First-principles data

Calculations on substitutional Au on the Ni site (AuNi) in TiCoNiCu in Pmmm (site fraction 1/8) with r2SCAN meta-GGA yield a unit-cell edge length a of 3.365 Å, a unit-cell edge length b of 3.646 Å, a c of 3.856 Å, an average nearest-neighbor distance at the 12-coordinate dopant site of 2.632 Å and a relative change in volume per atom of 2.178 %.

Calculations on Hf2TaIr5 in Pbam with r2SCAN meta-GGA yield a volumetric mass density of 19.29 g/cm3, an average nearest-neighbor distance of 2.692 Å, a unit-cell edge length a of 5.596 Å, a unit-cell edge length b of 11.05 Å, a c of 4.175 Å and an average distance from Hf to its 12 nearest neighbors of 2.862 Å.

Calculations on LaY2In in I-4m2 with r2SCAN meta-GGA yield a density of states within about 0.4 eV of the Fermi energy of 1.141 states/eV per atom.

With DFT (PBEsol), we obtain for Zr4Sn4Fe2CoNi in P4 a total magnetic moment per atom of 0.15 μB/atom.

With r2SCAN meta-GGA, we obtain for the (001) surface of V3Mo in Cmcm (4.3 Å film) a workfunction of 4.68 eV.

With optB86b-vdW, we obtain for neutral antisite S on the In sublattice (SIn) (1-fold site) in In2SiS3 in P-1 (supercell size: 36 atoms, reference: pure elements) (remark: doubtful: it includes the strain energy of another functional's geometry) a defect formation enthalpy ΔHf of 1.41 eV.

Calculations on a (010)-oriented surface of PdIn2 in Fddd (9.8 Å thin film) with PET-OMAD-S (machine-learned potential) yield a surface energy γ of 0.84 J m⁻².

With PET-OMat-S (machine-learned potential), we obtain for Ti4CoIr3Ge4 in Pm a compression modulus of 179 GPa.

With DFT-LDA, we obtain for a (100)-oriented surface of Pd5Se in C2/m (15.4 Å thin film) a calculated energy band gap of 0.00 eV.

Calculations on substitutional Ti on the Ta site (TiTa) (4-fold site) in Ta3Si in P1 (site fraction 1/24) with r2SCAN+D3(BJ)-ATM (remark: doubtful: it includes the strain energy of another functional's geometry) yield a substitution energy of -0.30 eV.

Calculations on a neutral Xe interstitial defect (Xe_i) in Mg2Al2Se3Te2 in P-3m1 (supercell size: 63 atoms, reference: pure elements) with rVV10 yield a defect formation enthalpy ΔHf of 3.27 eV.

Calculations on BaRhBiO6 in P312 with sX-LDA yield a total magnetic moment per atom of 0.22 μB/atom.